DFT results

[r²SCAN] TiCo3Ni5 (Imm2) (remark: doubtful): volume = 11.1 Å³/atom
[WC] Au3Ag (Pmm2): mean Fermi velocity = 11.03 10⁵ m/s
[HLE16] CuS2C2O6F6 (P-1): net magnetic moment = 0.06 μB/atom
[r²SCAN] thortveitite-type Sc2Ge2O7, pressure: 3 GPa: onset of strong absorption (10 per μm) = 5.587 eV, reflectance at 589 nm = 9.836 %, refractive index at 589 nm = 1.914, extinction coefficient at 589 nm = 0.000, refractive index at 193 nm = 2.556, extinction coefficient at 193 nm = 0.660; vs experiment: Sc2Ge2O7 (C2/m) at ambient pressure: refractive index = 1.847
[HISS] Fe4RhPd3 (P4/mmm): density of states within about 0.2 eV of the Fermi level = 0.259 states/eV per atom, spin polarisation near the Fermi level = -32.95 %, largest spin moment on one atom = 3.636 μB
[LDA] SnCdSe2 (P4/mmm) (remark: doubtful: it includes the strain energy of another functional's geometry): formation energy = -0.42 eV/atom
[r²SCAN] V2CoSn (Immm): density of states within about 0.2 eV of the Fermi level = 0.904 states/eV per atom, mean Fermi velocity = 2.941 10⁵ m/s
[SOGGA] Ca2MnZnO2SeS (P3m1): largest spin moment on one atom = 4.242 μB
[EAM (force field)] TiTaPt2AlCu3 (Pmm2), under biaxial strain of -2% in the (001) plane (remark: doubtful: it relaxed to a cell whose proportions differ from the given one's by over 8%): volume = 14.0 Å³/atom
[BLYP] CrAu3 (P63/mmc), spins 90° spiral: theoretical band gap = 0.00 eV
[r²SCAN] MgLa2SiO6 (R-3) (remark: doubtful: two programs disagree under PBEsol): shear modulus (Hill average) = 91.91 GPa, Young's modulus (Hill average) = 236.1 GPa, elastic constant C12 = 141.1 GPa, Poisson's ratio (Hill average) = 0.284, longitudinal speed of sound in a polycrystal = 6.898 km/s, transverse speed of sound in a polycrystal = 3.786 km/s
[r2SCAN+SOC] V4Pd (Fmmm), pressure: 8 GPa: density of states within about 0.2 eV of the Fermi level = 1.134 states/eV per atom
[HSE06] Pt4SnS6Se4 (P3m1), pressure: 0.5 GPa: theoretical smallest direct gap = 1.350 eV
[TASK] Fe13Ga3 (Amm2), pressure: 5 GPa: theoretical band gap = 0.00 eV
[PBEsol] SrMg2Zn2 (I4/mmm) (remark: without LO-TO splitting): highest zone-center phonon frequency = 242 cm-1
[BEEF-vdW] Co2PtNi4 (Imm2): net magnetic moment = 0.91 μB/atom
[rev-vdW-DF2] MnWS2Se2 (P-3m1): volume = 18.7 Å³/atom
[PBEsol] SrRu2O6 (P-31m): formation energy = -1.55 eV/atom
[r²SCAN] Sr4PdCu3 (Pmm2): density of states within about 0.2 eV of the Fermi level = 0.463 states/eV per atom
[PBEsol+D3(BJ)] Cd4SeTe3 (P3m1) (remark: doubtful: it includes the strain energy of another functional's geometry): formation energy = -0.29 eV/atom
[r²SCAN] CoPtPdCu (P4mm), collinear up-up-down state: density of states within about 0.4 eV of the Fermi level = 0.690 states/eV per atom, spin polarisation near the Fermi level = -13.53 %, largest spin moment on one atom = 2.180 μB, energy relative to the parallel start = 105.7 meV per Co atom
[SOGGA] Ca2Lu2O5 (P4/mmm): mean electron effective mass = 0.37 m_e
[PET-MAD-S 1.6 (machine-learned potential)] HfTiCu (P4/nmm) (remark: without LO-TO splitting): highest zone-center phonon frequency = 275 cm-1
[GW (G0W0 from r2SCAN)] Na4AuI5 (R-3m): theoretical smallest direct gap = 3.048 eV
[HSE12s] Zr2CoNiSi2 (C2/m), +1.5% strain applied along the [100] axis: volume = 14.7 Å³/atom
[r²SCAN] Zr4N3 (R3m) (remark: doubtful: the average over energy may be far from the value at the Fermi level itself, and can even change the other way): density of states within about 0.2 eV of the Fermi level = 0.652 states/eV per atom
[PBEsol] SrMg3SnN4 (Cm): shear modulus (Hill average) = 49.11 GPa, Young's modulus (Hill average) = 127.0 GPa, Poisson's ratio (Hill average) = 0.293, longitudinal speed of sound in a polycrystal = 6.173 km/s, transverse speed of sound in a polycrystal = 3.342 km/s
[HSE06] Hf4ZrSe10, 2D form, biaxial strain ε∥ = +3%: theoretical smallest direct gap = 2.111 eV
[HSE06] NaAc2RuSe6 (Fm-3m) (remark: not the ground state): largest spin moment on one atom = 1.703 μB
[PBEsol] Al3LuSc2O9 (P3m1): formation energy = -3.08 eV/atom
[PET-OMat-S+D3(BJ) (machine-learned potential)] Na5NpO6 (C2/m), under biaxial strain of +0.75% in the (100) plane: energy relative to the unstrained cell = 0.551 meV/atom, mean in-plane stress, positive in tension = 0.917 GPa
[mTASK] Ga2TeSe (P6_3mc): hole mass (harmonic mean over directions) = 0.433 m_e